Within DFT (r2SCAN), VBiAl2O6 (R3) (remark: doubtful: it includes the strain energy of another functional's geometry) is found to have a formation energy from the elements of -2.55 eV/atom.
TaNb2C3 (P2/m) was studied in DFT (PBEsol), where its formation energy from the elements equals -0.66 eV/atom.
La2CCl (R-3m) was studied in SevenNet-l3i5 (machine-learned potential), where its formation energy from the elements equals -1.10 eV/atom.
Sr2TiZrO6 (P4mm) was studied in DFT (LDA), where its formation energy from the elements equals -3.62 eV/atom.
PdPt3Ge4 (Pm) was studied in LAK (remark: doubtful: it includes the strain energy of another functional's geometry), where its formation energy from the elements equals -0.41 eV/atom.
Within AM05, InGaPAs (R3m) is found to have a formation energy from the elements of -0.27 eV/atom.
Within DFT (PBE), Ag2CdSn (P3m1) is found to have a formation energy from the elements of 0.06 eV/atom.
Within DFT (r2SCAN), Sr2TiVTe6 (P-3m1) (remark: doubtful: it includes the strain energy of another functional's geometry) is found to have a formation energy from the elements of -0.96 eV/atom.